Ba2EuNbO6 [C2/m] by r²SCAN -> magnetic moment 0.60 μB/atom
MgZn2Sb2 [P-3m1] by r²SCAN -> mass per unit volume 5.65 g/cm³, formation energy with respect to competing phases 20 meV per atom, cohesive energy of the solid 2.14 eV atom⁻¹, electronic density of states at the Fermi level N(EF) 0.11 per eV per atom
IrAl3 [P6_3/mmc], (20-21) surface by r²SCAN -> surface energy σ 1.42 J m-2
Ca2Ti3O8 [C2/m], temperature: 300, mass of: Ti, mass: 118.7 by Boltzmann equation in PET-MAD, on a structure that the potential relaxed and DFT didn't, with Ti's mass set to 118.7 -> average κL at 300 K (MLIP, BTE, one element's mass modified) 3.11 W m⁻¹ K⁻¹, maximum directional κ_lat at T = 300 K from the phonon BTE with an ML potential and an artificial mass for one element 3.64 W m⁻¹ K⁻¹, lowest directional κL at 300 K from the phonon Boltzmann transport equation using a machine-learning interatomic potential, with one element's mass modified 2.23 W m⁻¹ K⁻¹, κL,max/κL,min at 300 K with the mass of one element altered (MLIP, BTE) 1.63, MLIP-BTE mean phonon thermal conductivity κph at 300 K with no isotopic disorder and the atomic mass of one element replaced 3.12 W m⁻¹ K⁻¹, average fractional linewidth Γ/ω at T = 300 K from the ML-potential phonon BTE with a fictitious mass for one atomic species 5.34 %
MgZrAl2 [P4/mmm] by r²SCAN -> shear modulus of elasticity 75 GPa, modulus of elasticity 178 GPa
CuFeCr4Se8 [F-43m] by r²SCAN -> shear modulus of elasticity 35 GPa, modulus of elasticity 92 GPa
Ti2Te [C2/m] by r2SCAN, with independent particles -> film k at 365 nm 2.37, 365 nm refractive index (RI) of the film 2.63
CdAlSbSe [Pmn21] by r2SCAN+rVV10 -> calculated Eg^dir 1.15 eV
Ba3ReN4 [Pmn2_1] by G0W0@r2SCAN -> τe at 2 eV (G₀W₀) 2.9 fs, G0W0 electron inelastic mean free path at 2 eV 0.59 nm, G0W0 electron inelastic mean free path at 5 eV 0.3 nm
Rh5Cu [P-3m1] by vdW-DF-cx -> ΔHf 0.03 eV atom⁻¹
BiRuO5 [P1] by HSE06 (remark: without spin-orbit coupling) -> minimum vertical separation between the two lowest conduction bands near the CBM (HSE06, up to 5 eV) 0.20 eV, average in-plane electron effective mass (HSE06) 1.31 m_e
LaMg2Bi2 [P-3m1], (0001) surface by r²SCAN -> electron work function 3.00 eV
MgPd8 [I4/mmm], (110) surface by r²SCAN -> surface energy σ 1.68 J m-2
BeSnSb2 [I-42d] by Boltzmann equation in r2SCAN+rVV10 -> Wigner coherence term as a fraction of the total lattice thermal conductivity at 300 K (r2SCAN, Boltzmann transport) 0.40 %, ratio of κL in the most conductive direction to that in the least conductive at 300 K (Boltzmann transport, r²SCAN) 1.14, r2SCAN BTE phonon thermal conductivity κph in the direction of poorest heat conduction at 300 K 18.41 W m⁻¹ K⁻¹, ⟨Γ/ω⟩ (phonon BTE, r2SCAN, 300 K) 0.45 %, average κ_lat (r2SCAN+vdW, 300 K) 20.2 W m⁻¹ K⁻¹
YAu2Al [P63/mmc] by the bands' velocities (r2SCAN, with PBEsol's spin-orbit correction) -> r²SCAN intraband plasma frequency with spin-orbit coupling correction, if any 4.38 eV
lithium hexafluorophosphate (LiPF6) [R-3] by r2SCAN+rVV10 -> bulk modulus B 30 GPa
strontium lutetium oxide (SrLu2O4) [Cmcm], temperature: 300, grain: 20, mass of: Lu, mass: 45.0 by Boltzmann equation in r2SCAN, with Lu's mass set to 45 -> mean phonon thermal conductivity κph for 20 nm grains at 300 K from the Boltzmann transport equation with r2SCAN force constants and an altered mass for one atomic species 4.52 W m⁻¹ K⁻¹
chalcopyrite copper aluminum diselenide by r2SCAN with independent particles and HSE06's gap -> spread in the absorption edge across light polarizations 0.16 eV, ion-clamped dielectric constant within the independent-particle approximation (IPA) 6.27 [expt.: electronic permittivity 6.3 (298 K, from refractive index squared)]
In3Te2 [R-3m], (0001) surface by r²SCAN -> electron work function 4.22 eV
YV3Co3Sn6 [P6mm] by r²SCAN (remark: the magnetic order is undecided) -> largest local moment 1.50 μB, saturation magnetic polarisation Js 0.00 T, magnitude of the spin polarization at the Fermi level 0.00 %, energy of the lowest non-ferromagnetic order relative to the ferromagnetic state -2 meV per magnetic atom
cupromolybdite (Cu3Mo2O9) by harmonic phonons (r2SCAN+U, with PBEsol+U's Born charges) -> softest zone-centre optic mode frequency (r²SCAN+U, negative when imaginary) 23 1/cm, average phonon frequency (r2SCAN+U) 365 1/cm, zero-point energy (r2SCAN+U) 67.9 meV per atom, highest r2SCAN+U phonon frequency 1009 1/cm, average Cu force constant from r2SCAN with a Hubbard U correction 201.1 N/m, centroid of the Cu partial vibrational DOS (r2SCAN+U) 200 1/cm
double perovskite Ca2ScNbO6 by r²SCAN -> mass per unit volume 4.28 g/cm³, formation energy with respect to competing phases -25 meV per atom, cohesive energy of the solid 6.59 eV atom⁻¹
VP2O6 [C2/c] by r2SCAN+U -> magnetic moment 0.00 μB/atom
HgZnSeS [R3m] by HSE06 -> lattice thermal conductivity along the a axis at 300 K from the Boltzmann transport equation with HSE06 3.79 W m⁻¹ K⁻¹, κ_lat along the b axis at 300 K from the phonon Boltzmann equation in HSE06 3.79 W m⁻¹ K⁻¹, c-axis κl at T = 300 K obtained by solving the BTE at the HSE06 level 2.95 W m⁻¹ K⁻¹, κ-weighted median phonon MFP (HSE06, BTE, 300 K) 47.4 nm, Tr(κL)/3 of the isotope-pure crystal at 300 K from the phonon Boltzmann equation with HSE06 3.56 W m⁻¹ K⁻¹, four-phonon scattering fraction for heat-carrying phonons at 300 K (BTE, HSE06) 26.0 %